First-principles data

Task: estimate the harmonic transition-state theory on RPBE//rev-vdW-DF2 result for the transfer of one hydrogen atom from H₂O₂* to the surface, leaving OOH*, on Rh(111) initially covered with 1.9 EtCp groups/nm² (1.57 nm² cell) (remark: may be too fast, as any rise to the separated fragments isn't counted; a reactant or product has no intact minimum).
Answer: log10 of the forward rate constant in s⁻¹ (200 °C) 6.7, log10 of the forward rate constant in s⁻¹ (300 °C) 7.8 and log10 of the forward rate constant in s⁻¹ (400 °C) 8.5

Task: estimate the harmonic transition-state theory on optB88-vdW//rev-vdW-DF2 result for the reaction Ru(C6H6)(chd)* → Ru(cyclo[CCHCHCHCHCH])(chd)* + H* on Ru(10-15) (chd: 1,3-cyclohexadiene) (remark: the same calculation in rev-vdW-DF2 missed its lab check on barriers; an adsorbate's ring lies on the surface, and has nearly left its metal).
Answer: log10 of the forward rate constant in s⁻¹ (200 °C) 11.2, log10 of the forward rate constant in s⁻¹ (300 °C) 11.6, log10 of the forward rate constant in s⁻¹ (400 °C) 11.8 and log10 of the backward rate constant in s⁻¹ (300 °C, per site at unit coverages) -6.5

Task: estimate the harmonic transition-state theory on optB88-vdW//rev-vdW-DF2 result for the reaction Ir(cod)(Cp)* → Ir(Cp)* + cod* on Ir(211) precovered with 7.7 CO per nm² (1.82 nm² cell, cod: 1,5-cyclooctadiene) (remark: the same calculation in rev-vdW-DF2 missed its lab check on clean surfaces' barriers; the barrier may be too high, as the path starts above the reactants' lowest state; no saddle was found on the path; may be too fast, as any rise to the separated fragments isn't counted).
Answer: log10 of the forward rate constant in s⁻¹ (200 °C) -48.7, log10 of the forward rate constant in s⁻¹ (300 °C) -37.7, log10 of the forward rate constant in s⁻¹ (400 °C) -30.0 and log10 of the reaction probability per collision from the gas (300 °C, if the layer doesn't block it) -40.7